First-principles data

1. monoclinic ZrO2 (P21/c), Mg on Zr's site next to interstitial H, charge 0, spin 1/2, about C1 symmetry, nucleus: H with 1 O at 0.99 Å, 1 Mg at 2.12 Å and 1 Zr at 2.50 Å, part of the defect, 2.94 Å from the atom with the most spin: HSE (remark: this charge is never the stable one) principal ¹H hyperfine value (smallest in size) -1.79 MHz, principal ¹H hyperfine value (middle in size) -4.19 MHz, principal ¹H hyperfine value (largest in size) 4.34 MHz
2. m-HfO<sub>2</sub>, Sr–H complex (Sr<sub>Hf</sub>–H<sub>i</sub>), charge 0, spin 1/2, about C1 symmetry, nucleus: H with 1 O at 0.97 Å, 1 Hf at 2.36 Å and 1 Sr at 2.75 Å, part of the defect, 3.88 Å from the atom with the most spin: HSE (remark: this charge is never the stable one) principal ¹H hyperfine value (smallest in size) -0.93 MHz, principal ¹H hyperfine value (middle in size) -1.07 MHz, principal ¹H hyperfine value (largest in size) 1.98 MHz
3. zircon-type HfSiO<sub>4</sub>, Y–H complex (Y<sub>Hf</sub>–H<sub>i</sub>), charge +1, spin 1/2, about C1 symmetry, nucleus: H with 1 O at 0.99 Å and 1 Y at 2.62 Å, part of the defect, 2.61 Å from the atom with the most spin: HSE principal ¹H hyperfine value (smallest in size) -1.81 MHz, principal ¹H hyperfine value (middle in size) -3.69 MHz, principal ¹H hyperfine value (largest in size) 5.68 MHz
4. corundum (Al<sub>2</sub>O<sub>3</sub>), Zr–H complex (Zr<sub>Al</sub>–H<sub>i</sub>), charge -2, spin 1, about C3 symmetry, nucleus: H with 1 Al at 1.61 Å and 1 Zr at 1.78 Å, part of the defect, 1.78 Å from the atom with the most spin: HSE principal ¹H hyperfine value (smallest in size) -6.25 MHz, principal ¹H hyperfine value (middle in size) -22.2 MHz, principal ¹H hyperfine value (largest in size) -22.2 MHz